Task: estimate the DFT (r2SCAN) result for the sodium terbium molybdenum oxide NaTbMo$_{2}$O$_{8}$ in I$\bar{4}$ (remark: 4f moments left out).
Answer: net magnetization 0.00 μ_B/atom

Q: What does r²SCAN+rVV10 give for the thallium lead hafnium sulfide Tl$_{2}$PbHfS$_{4}$ in C2/c?
A: The net magnetization is 0.00 μ_B/atom.

Q: What does hybrid DFT (HSE06) give for GeMg$_{6}$N$_{2}$S in P4/mmm?
A: The net magnetization is 0.00 μ_B/atom.

Task: estimate the DFT (r2SCAN) result for the sodium hafnium molybdenum oxide Na$_{8}$HfMo$_{6}$O$_{24}$ in P2$_{1}$/c.
Answer: net magnetization 0.00 μ_B/atom

Task: estimate the r²SCAN+rVV10 result for caesium hexabromoniobate(V) in F$\bar{4}$3m.
Answer: net magnetization 0.00 μ_B/atom

Q: What does DFT (r2SCAN) give for the Zr-Pd-Al compound ZrPdAl in P$\bar{6}$2m?
A: The net magnetization is 0.00 μ_B/atom.

Q: What does DFT (PBEsol) give for PTa$_{4}$Te$_{4}$ in P4/mcc?
A: The net magnetization is 0.00 μ_B/atom.

Task: estimate the r²SCAN+rVV10 result for the calcium indium telluride CaIn$_{2}$Te$_{3}$ in Immm.
Answer: net magnetization 0.00 μ_B/atom

Task: estimate the r²SCAN+rVV10 result for the Li-Zr-Ni-Bi compound LiZr$_{2}$Ni$_{3}$Bi$_{3}$ in Imm2.
Answer: net magnetization 0.00 μ_B/atom

Q: What does DFT (r2SCAN) give for silver zinc phosphate in I$\bar{4}$?
A: The net magnetization is 0.00 μ_B/atom.

Task: estimate the r²SCAN+rVV10 result for the cesium barium phosphide CsBaP in F$\bar{4}$3m.
Answer: net magnetization 0.00 μ_B/atom

Q: What does DFT (r2SCAN) give for calcium tantalum oxynitride in Pmc2$_{1}$?
A: The net magnetization is 0.00 μ_B/atom.

Q: What does DFT (PBEsol) give for Cl$_{4}$ORbTa in P4?
A: The net magnetization is 0.00 μ_B/atom.

Q: What does r²SCAN+rVV10 give for eta-N$_{2}$Ti$_{3}$ in R$\bar{3}$m?
A: The net magnetization is 0.00 μ_B/atom.

Task: estimate the hybrid DFT (HSE06) result for As$_{4}$CdSi$_{2}$Zn in P222$_{1}$.
Answer: net magnetization 0.00 μ_B/atom

Task: estimate the DFT (r2SCAN) result for the tantalum ruthenium boride TaRu$_{2}$B$_{2}$ in P3$_{1}$.
Answer: net magnetization 0.00 μ_B/atom

Q: What does DFT (r2SCAN) give for the manganese zirconium nitride MnZrN$_{2}$ in P2/c?
A: The net magnetization is 0.00 μ_B/atom.

Q: What does DFT (r2SCAN) give for the manganese arsenide MnAs$_{2}$ in Pnnm?
A: The net magnetization is 0.00 μ_B/atom.

Task: estimate the r²SCAN+rVV10 result for Ba2CdSi2 in Immm.
Answer: net magnetization 0.00 μ_B/atom

Q: What does r²SCAN+rVV10 give for the thallium calcium sulfide Tl$_{2}$CaS$_{2}$ in P$\bar{3}$m1?
A: The net magnetization is 0.00 μ_B/atom.

Task: estimate the DFT (r2SCAN) result for lanthanum trifluoride in P6$_{3}$cm.
Answer: net magnetization 0.00 μ_B/atom

Q: What does r²SCAN+rVV10 give for the lithium magnesium zinc phosphide LiMgZn$_{3}$P$_{3}$ in Cm?
A: The net magnetization is 0.00 μ_B/atom.

Q: What does DFT (r2SCAN) give for the Ta-W compound TaW$_{4}$ in I4/m?
A: The net magnetization is 0.00 μ_B/atom.

Q: What does DFT (PBEsol) give for the holmium zinc titanium oxide Ho$_{2}$ZnTiO$_{6}$ in P2$_{1}$/c (remark: 4f moments left out)?
A: The net magnetization is 0.00 μ_B/atom.

Q: What does DFT (r2SCAN) give for H$_{4}$O$_{8}$Ti$_{3}$ in C2?
A: The net magnetization is 0.00 μ_B/atom.

Task: estimate the DFT (r2SCAN) result for the Ba-Tl-Sn compound Ba$_{4}$TlSn$_{3}$ in Pmm2.
Answer: net magnetization 0.00 μ_B/atom

Task: estimate the DFT (r2SCAN) result for LiNbO3-type magnesium metatitanate in R3c.
Answer: net magnetization 0.00 μ_B/atom

Task: estimate the rev-vdW-DF2 result for CdF$_{2}$OZn in C2.
Answer: net magnetization 0.00 μ_B/atom

Q: What does r²SCAN+rVV10 give for the copper mercury selenide Cu$_{2}$HgSe$_{2}$ in P$\bar{4}$m2?
A: The net magnetization is 0.00 μ_B/atom.

Task: estimate the DFT (r2SCAN) result for the copper zinc scandium fluoride CuZnScF$_{6}$ in R3.
Answer: net magnetization 0.00 μ_B/atom

Task: estimate the DFT (r2SCAN) result for Ti2Zn2GaAl3 in Cmmm.
Answer: net magnetization 0.00 μ_B/atom

Task: estimate the r²SCAN+rVV10 result for delafossite AgLuO$_{2}$ in R$\bar{3}$m.
Answer: net magnetization 0.00 μ_B/atom